Computed values

crystal, space group, theory, result
InTe2, Cmcm, r2SCAN+rVV10, orbital-resolved DOS at EF for In 5s (eV⁻¹ per In atom) 0.017; orbital-resolved DOS at EF for In 5p (eV⁻¹ per In atom) 0.024; orbital-resolved DOS at EF for Te 5s (eV⁻¹ per Te atom) 0.012; orbital-resolved DOS at EF for Te 5p (eV⁻¹ per Te atom) 0.34
Sr8Au3In4N5, Immm, DFT (r2SCAN), orbital-resolved DOS at EF for Sr 4d (eV⁻¹ per Sr atom) 0.093; orbital-resolved DOS at EF for Au 5d (eV⁻¹ per Au atom) 0.023; orbital-resolved DOS at EF for In 5s (eV⁻¹ per In atom) 0.019; orbital-resolved DOS at EF for In 5p (eV⁻¹ per In atom) 0.43; orbital-resolved DOS at EF for N 2p (eV⁻¹ per N atom) 0.051
ScTa2Pt9, P4/mmm, DFT (r2SCAN), orbital-resolved DOS at EF for Sc 3d (eV⁻¹ per Sc atom) 0.21; orbital-resolved DOS at EF for Ta 5d (eV⁻¹ per Ta atom) 1.67; orbital-resolved DOS at EF for Pt 5d (eV⁻¹ per Pt atom) 0.26
Hf2MnIr, P4/mmm, DFT (r2SCAN), orbital-resolved DOS at EF for Hf 5d (eV⁻¹ per Hf atom) 0.13; orbital-resolved DOS at EF for Mn 3d (eV⁻¹ per Mn atom) 0.11; orbital-resolved DOS at EF for Ir 5d (eV⁻¹ per Ir atom) 0.38
In4GaBi3, C2/m, r2SCAN+rVV10, orbital-resolved DOS at EF for In 5s (eV⁻¹ per In atom) 0.092; orbital-resolved DOS at EF for In 5p (eV⁻¹ per In atom) 0.31; orbital-resolved DOS at EF for Ga 4s (eV⁻¹ per Ga atom) 0.11; orbital-resolved DOS at EF for Ga 4p (eV⁻¹ per Ga atom) 0.26; orbital-resolved DOS at EF for Bi 6s (eV⁻¹ per Bi atom) 0.042; orbital-resolved DOS at EF for Bi 6p (eV⁻¹ per Bi atom) 0.43
Co4Ir5, I4/mmm, DFT (r2SCAN), orbital-resolved DOS at EF for Co 3d (eV⁻¹ per Co atom) 1.08; orbital-resolved DOS at EF for Ir 5d (eV⁻¹ per Ir atom) 0.88
SrPdZrS3, P2_1/m, DFT (r2SCAN), orbital-resolved DOS at EF for Sr 4d (eV⁻¹ per Sr atom) 0.058; orbital-resolved DOS at EF for Pd 4d (eV⁻¹ per Pd atom) 0.24; orbital-resolved DOS at EF for Zr 4d (eV⁻¹ per Zr atom) 0.21; orbital-resolved DOS at EF for S 3p (eV⁻¹ per S atom) 0.073
ScRh2Ir, Cmmm, DFT (r2SCAN), orbital-resolved DOS at EF for Sc 3d (eV⁻¹ per Sc atom) 0.44; orbital-resolved DOS at EF for Rh 4d (eV⁻¹ per Rh atom) 0.68; orbital-resolved DOS at EF for Ir 5d (eV⁻¹ per Ir atom) 0.80
Sc3Au4Ge2Si2, Immm, DFT (r2SCAN), orbital-resolved DOS at EF for Sc 3d (eV⁻¹ per Sc atom) 0.44; orbital-resolved DOS at EF for Au 5d (eV⁻¹ per Au atom) 0.063; orbital-resolved DOS at EF for Ge 4s (eV⁻¹ per Ge atom) 0.008; orbital-resolved DOS at EF for Ge 4p (eV⁻¹ per Ge atom) 0.071; orbital-resolved DOS at EF for Si 3p (eV⁻¹ per Si atom) 0.18
Pd2PtAg9, P4/mmm, DFT (r2SCAN), orbital-resolved DOS at EF for Pd 4d (eV⁻¹ per Pd atom) 0.18; orbital-resolved DOS at EF for Pt 5d (eV⁻¹ per Pt atom) 0.23; orbital-resolved DOS at EF for Ag 4d (eV⁻¹ per Ag atom) 0.058
TaRuRhCu, F-43m, DFT (r2SCAN), orbital-resolved DOS at EF for Ta 5d (eV⁻¹ per Ta atom) 0.59; orbital-resolved DOS at EF for Ru 4d (eV⁻¹ per Ru atom) 1.31; orbital-resolved DOS at EF for Rh 4d (eV⁻¹ per Rh atom) 0.79; orbital-resolved DOS at EF for Cu 3d (eV⁻¹ per Cu atom) 0.56
Sr2LaCu4O8, Cmmm, DFT (r2SCAN), orbital-resolved DOS at EF for Sr 4d (eV⁻¹ per Sr atom) 0.010; orbital-resolved DOS at EF for La 5d (eV⁻¹ per La atom) 0.007; orbital-resolved DOS at EF for La 4f (eV⁻¹ per La atom) 0.006; orbital-resolved DOS at EF for Cu 3d (eV⁻¹ per Cu atom) 0.25; orbital-resolved DOS at EF for O 2p (eV⁻¹ per O atom) 0.12
Sc2S, Pnma, DFT (r2SCAN), orbital-resolved DOS at EF for Sc 3d (eV⁻¹ per Sc atom) 0.86; orbital-resolved DOS at EF for S 3p (eV⁻¹ per S atom) 0.040
Na5Ce3O8, R-3m, r2SCAN+U, orbital-resolved DOS at EF for Ce 5d (eV⁻¹ per Ce atom) 0.010; orbital-resolved DOS at EF for Ce 4f (eV⁻¹ per Ce atom) 3.07; orbital-resolved DOS at EF for O 2p (eV⁻¹ per O atom) 0.006
HfZrZn2, P4/mmm, DFT (r2SCAN), orbital-resolved DOS at EF for Hf 5d (eV⁻¹ per Hf atom) 0.25; orbital-resolved DOS at EF for Zr 4d (eV⁻¹ per Zr atom) 0.32; orbital-resolved DOS at EF for Zn 3d (eV⁻¹ per Zn atom) 0.005
AgAu14Ga, Amm2, DFT (r2SCAN), orbital-resolved DOS at EF for Ag 4d (eV⁻¹ per Ag atom) 0.053; orbital-resolved DOS at EF for Au 5d (eV⁻¹ per Au atom) 0.10; orbital-resolved DOS at EF for Ga 4s (eV⁻¹ per Ga atom) 0.12; orbital-resolved DOS at EF for Ga 4p (eV⁻¹ per Ga atom) 0.51
L12 Zr3Al, -, DFT (r2SCAN), orbital-resolved DOS at EF for Zr 4d (eV⁻¹ per Zr atom) 0.75; orbital-resolved DOS at EF for Al 3p (eV⁻¹ per Al atom) 0.20
La2RhTe, P2_1/m, r2SCAN+rVV10, orbital-resolved DOS at EF for La 5d (eV⁻¹ per La atom) 0.58; orbital-resolved DOS at EF for La 4f (eV⁻¹ per La atom) 0.059; orbital-resolved DOS at EF for Rh 4d (eV⁻¹ per Rh atom) 0.14; orbital-resolved DOS at EF for Te 5s (eV⁻¹ per Te atom) 0.008; orbital-resolved DOS at EF for Te 5p (eV⁻¹ per Te atom) 0.083
BaMgAs2, I4/mmm, r2SCAN+rVV10, orbital-resolved DOS at EF for Ba 5d (eV⁻¹ per Ba atom) 0.29; orbital-resolved DOS at EF for As 4s (eV⁻¹ per As atom) 0.003; orbital-resolved DOS at EF for As 4p (eV⁻¹ per As atom) 0.26
LaYNiCu, F-43m, DFT (r2SCAN), orbital-resolved DOS at EF for La 5d (eV⁻¹ per La atom) 0.76; orbital-resolved DOS at EF for La 4f (eV⁻¹ per La atom) 0.11; orbital-resolved DOS at EF for Y 4d (eV⁻¹ per Y atom) 0.84; orbital-resolved DOS at EF for Ni 3d (eV⁻¹ per Ni atom) 0.51; orbital-resolved DOS at EF for Cu 3d (eV⁻¹ per Cu atom) 0.11
La2NiGa, P2_1/m, DFT (r2SCAN), orbital-resolved DOS at EF for La 5d (eV⁻¹ per La atom) 0.79; orbital-resolved DOS at EF for La 4f (eV⁻¹ per La atom) 0.10; orbital-resolved DOS at EF for Ni 3d (eV⁻¹ per Ni atom) 0.40; orbital-resolved DOS at EF for Ga 4s (eV⁻¹ per Ga atom) 0.030; orbital-resolved DOS at EF for Ga 4p (eV⁻¹ per Ga atom) 0.77
YMgSn2, P4/mmm, DFT (r2SCAN), orbital-resolved DOS at EF for Y 4d (eV⁻¹ per Y atom) 0.68; orbital-resolved DOS at EF for Sn 5s (eV⁻¹ per Sn atom) 0.076; orbital-resolved DOS at EF for Sn 5p (eV⁻¹ per Sn atom) 0.42
Y2Pd2In, Immm, DFT (r2SCAN), orbital-resolved DOS at EF for Y 4d (eV⁻¹ per Y atom) 0.64; orbital-resolved DOS at EF for Pd 4d (eV⁻¹ per Pd atom) 0.25; orbital-resolved DOS at EF for In 5s (eV⁻¹ per In atom) 0.030; orbital-resolved DOS at EF for In 5p (eV⁻¹ per In atom) 0.79
CaMg3Rh2, P6/mmm, DFT (r2SCAN), orbital-resolved DOS at EF for Ca 3d (eV⁻¹ per Ca atom) 0.27; orbital-resolved DOS at EF for Rh 4d (eV⁻¹ per Rh atom) 0.44